[G0W0 from r2SCAN (with r2SCAN's spin-orbit coupling added)] Ge2O3 (R-3c, no. 167): theoretical lowest direct energy gap at the G0W0 level including spin–orbit interaction = 4.62 eV, theoretical difference between the direct and fundamental band gaps (G0W0+SOC) = 0.00 eV
[G0W0 from r2SCAN (with r2SCAN's spin-orbit coupling added)] Sr4GeSiB4O14 (P1, no. 1): theoretical lowest direct energy gap at the G0W0 level including spin–orbit interaction = 7.46 eV, theoretical difference between the direct and fundamental band gaps (G0W0+SOC) = 0.08 eV
[G0W0 from r2SCAN (with r2SCAN's spin-orbit coupling added)] HfZrO4 (Pmma, no. 51): theoretical lowest direct energy gap at the G0W0 level including spin–orbit interaction = 6.38 eV, theoretical difference between the direct and fundamental band gaps (G0W0+SOC) = 0.00 eV
[G0W0 from r2SCAN] CaB2O4 (Pbcn, no. 60): theoretical lowest direct energy gap at the G0W0 level including spin–orbit interaction = 8.66 eV, theoretical difference between the direct and fundamental band gaps (G0W0+SOC) = 0.18 eV
[G0W0 from r2SCAN] B2P2O7F2 (P3, no. 143): theoretical lowest direct energy gap at the G0W0 level including spin–orbit interaction = 11.00 eV, theoretical difference between the direct and fundamental band gaps (G0W0+SOC) = 0.00 eV
[G0W0 from r2SCAN (with r2SCAN's spin-orbit coupling added)] half-Heusler TiCoSb: theoretical lowest direct energy gap at the G0W0 level including spin–orbit interaction = 1.88 eV, theoretical difference between the direct and fundamental band gaps (G0W0+SOC) = 0.57 eV
[G0W0 from r2SCAN (with r2SCAN's spin-orbit coupling added)] alpha-PbO2-type GeO2: theoretical lowest direct energy gap at the G0W0 level including spin–orbit interaction = 4.71 eV, theoretical difference between the direct and fundamental band gaps (G0W0+SOC) = 0.00 eV
[G0W0 from r2SCAN (with r2SCAN's spin-orbit coupling added)] Pb2CdS3 (P-3m1): theoretical lowest direct energy gap at the G0W0 level including spin–orbit interaction = 1.12 eV, theoretical difference between the direct and fundamental band gaps (G0W0+SOC) = 0.00 eV